Crystal & Case & Functional & Remark & Result \\
\hline
gaseous GeMe(OMe)3 & name: trimethoxy(methyl)germane & ωB97M-V//ωB97X-D3(BJ) & - & O 2p share of the orbital emptied by vertical ionization 76 %; H 1s share of the orbital emptied by vertical ionization 14 %; C 2p share of the orbital emptied by vertical ionization 8 %; root-mean-square radius of the orbital emptied by vertical ionization 2.0 Å \\
gaseous In(O)H & name: hydridooxoindium & ωB97M-V//ωB97X-D3(BJ) & - & O 2p share of the orbital emptied by vertical ionization 87 %; In 5p share of the orbital emptied by vertical ionization 10 %; root-mean-square radius of the orbital emptied by vertical ionization 1.1 Å \\
gaseous FNO2 & name: nitryl fluoride & ωB97M-V//ωB97X-D3(BJ) & - & O 2p share of the orbital emptied by vertical ionization 89 %; F 2p share of the orbital emptied by vertical ionization 10 %; root-mean-square radius of the orbital emptied by vertical ionization 1.4 Å \\
gaseous SiMe2(OMe)2 & name: dimethoxydimethylsilane & ωB97M-V//ωB97X-D3(BJ) & - & O 2p share of the orbital emptied by vertical ionization 48 %; C 2p share of the orbital emptied by vertical ionization 33 %; H 1s share of the orbital emptied by vertical ionization 10 %; root-mean-square radius of the orbital emptied by vertical ionization 2.0 Å \\
gaseous Zn(OH)2 & name: dihydroxozinc & ωB97M-V//ωB97X-D3(BJ) & - & O 2p share of the orbital emptied by vertical ionization 94 %; root-mean-square radius of the orbital emptied by vertical ionization 1.2 Å \\
gaseous CF3OCF3 & name: bis(trifluoromethyl) ether & ωB97M-V//ωB97X-D3(BJ) & - & O 2p share of the orbital emptied by vertical ionization 69 %; F 2p share of the orbital emptied by vertical ionization 30 %; root-mean-square radius of the orbital emptied by vertical ionization 1.4 Å \\
gaseous AlF3(OMe2) & name: (dimethyl ether)trifluoroaluminium & ωB97M-V//ωB97X-D3(BJ) & - & O 2p share of the orbital emptied by vertical ionization 58 %; H 1s share of the orbital emptied by vertical ionization 20 %; C 2p share of the orbital emptied by vertical ionization 12 %; F 2p share of the orbital emptied by vertical ionization 8 %; root-mean-square radius of the orbital emptied by vertical ionization 1.6 Å \\
gaseous HfF3(OH) & name: trifluoro(hydroxo)hafnium & ωB97M-V//ωB97X-D3(BJ) & - & O 2p share of the orbital emptied by vertical ionization 86 %; F 2p share of the orbital emptied by vertical ionization 9 %; Hf 5d share of the orbital emptied by vertical ionization 4 %; root-mean-square radius of the orbital emptied by vertical ionization 1.2 Å \\
gaseous MnO2F & name: fluorodioxomanganese & ωB97M-V//ωB97X-D3(BJ) & a ground state's spin is unsure; spin-contaminated & O 2p share of the orbital emptied by vertical ionization 74 %; Mn 3d share of the orbital emptied by vertical ionization 18 %; F 2p share of the orbital emptied by vertical ionization 5 %; root-mean-square radius of the orbital emptied by vertical ionization 1.5 Å \\
gaseous GeCl3(OMe) & name: trichloro(methoxy)germane & ωB97M-V//ωB97X-D3(BJ) & - & O 2p share of the orbital emptied by vertical ionization 71 %; H 1s share of the orbital emptied by vertical ionization 13 %; Cl 3p share of the orbital emptied by vertical ionization 8 %; C 2p share of the orbital emptied by vertical ionization 6 %; root-mean-square radius of the orbital emptied by vertical ionization 1.5 Å \\
gaseous MgCl(OiPr) & name: chloro(isopropoxo)magnesium & ωB97M-V//ωB97X-D3(BJ) & - & O 2p share of the orbital emptied by vertical ionization 67 %; H 1s share of the orbital emptied by vertical ionization 16 %; C 2p share of the orbital emptied by vertical ionization 13 %; root-mean-square radius of the orbital emptied by vertical ionization 1.4 Å \\
gaseous acac & name: the neutral radical of the acetylacetonato ligand & ωB97M-V//ωB97X-D3(BJ) & - & O 2p share of the orbital emptied by vertical ionization 76 %; C 2p share of the orbital emptied by vertical ionization 18 %; root-mean-square radius of the orbital emptied by vertical ionization 1.5 Å \\
gaseous P(OEt)3 & name: triethoxyphosphine & ωB97M-V//ωB97X-D3(BJ) & - & O 2p share of the orbital emptied by vertical ionization 40 %; P 3p share of the orbital emptied by vertical ionization 30 %; P 3s share of the orbital emptied by vertical ionization 19 %; C 2p share of the orbital emptied by vertical ionization 4 %; root-mean-square radius of the orbital emptied by vertical ionization 1.7 Å \\
gaseous SiH(OMe)3 & name: trimethoxysilane & ωB97M-V//ωB97X-D3(BJ) & - & O 2p share of the orbital emptied by vertical ionization 74 %; H 1s share of the orbital emptied by vertical ionization 18 %; C 2p share of the orbital emptied by vertical ionization 7 %; root-mean-square radius of the orbital emptied by vertical ionization 2.0 Å \\
gaseous TaF4(OH) & name: tetrafluoro(hydroxo)tantalum & ωB97M-V//ωB97X-D3(BJ) & - & O 2p share of the orbital emptied by vertical ionization 82 %; F 2p share of the orbital emptied by vertical ionization 12 %; Ta 5d share of the orbital emptied by vertical ionization 4 %; root-mean-square radius of the orbital emptied by vertical ionization 1.3 Å \\
gaseous SnF(OH)3 & name: fluorotrihydroxotin & ωB97M-V//ωB97X-D3(BJ) & - & O 2p share of the orbital emptied by vertical ionization 98 %; root-mean-square radius of the orbital emptied by vertical ionization 1.9 Å \\
gaseous AuO & name: gold monoxide & ωB97M-V//ωB97X-D3(BJ) & - & O 2p share of the orbital emptied by vertical ionization 84 %; Au 5d share of the orbital emptied by vertical ionization 14 %; root-mean-square radius of the orbital emptied by vertical ionization 1.2 Å \\
gaseous Zn(OtBu)2 & name: bis(tert-butoxo)zinc & ωB97M-V//ωB97X-D3(BJ) & - & O 2p share of the orbital emptied by vertical ionization 73 %; C 2p share of the orbital emptied by vertical ionization 18 %; root-mean-square radius of the orbital emptied by vertical ionization 1.5 Å \\
gaseous C2F5CH2OH & name: 2,2,3,3,3-pentafluoro-1-propanol & ωB97M-V//ωB97X-D3(BJ) & - & O 2p share of the orbital emptied by vertical ionization 60 %; C 2p share of the orbital emptied by vertical ionization 17 %; F 2p share of the orbital emptied by vertical ionization 11 %; H 1s share of the orbital emptied by vertical ionization 8 %; root-mean-square radius of the orbital emptied by vertical ionization 1.6 Å \\
gaseous Ta(OMe)5 & name: pentamethoxotantalum & ωB97M-V//ωB97X-D3(BJ) & - & O 2p share of the orbital emptied by vertical ionization 79 %; H 1s share of the orbital emptied by vertical ionization 13 %; C 2p share of the orbital emptied by vertical ionization 5 %; root-mean-square radius of the orbital emptied by vertical ionization 2.0 Å \\
gaseous ZnEt(OMe) & name: ethyl(methoxo)zinc & ωB97M-V//ωB97X-D3(BJ) & - & O 2p share of the orbital emptied by vertical ionization 78 %; H 1s share of the orbital emptied by vertical ionization 13 %; C 2p share of the orbital emptied by vertical ionization 4 %; root-mean-square radius of the orbital emptied by vertical ionization 1.3 Å \\
gaseous AcOtBu & name: tert-butyl acetate & ωB97M-V//ωB97X-D3(BJ) & - & O 2p share of the orbital emptied by vertical ionization 79 %; C 2p share of the orbital emptied by vertical ionization 15 %; root-mean-square radius of the orbital emptied by vertical ionization 1.6 Å \\
gaseous Et2O & name: diethyl ether & ωB97M-V//ωB97X-D3(BJ) & - & O 2p share of the orbital emptied by vertical ionization 67 %; H 1s share of the orbital emptied by vertical ionization 25 %; C 2p share of the orbital emptied by vertical ionization 7 %; root-mean-square radius of the orbital emptied by vertical ionization 1.4 Å \\
gaseous Zr(OMe)4(NH3) & name: amminetetramethoxozirconium & ωB97M-V//ωB97X-D3(BJ) & - & O 2p share of the orbital emptied by vertical ionization 79 %; H 1s share of the orbital emptied by vertical ionization 14 %; C 2p share of the orbital emptied by vertical ionization 5 %; root-mean-square radius of the orbital emptied by vertical ionization 2.3 Å \\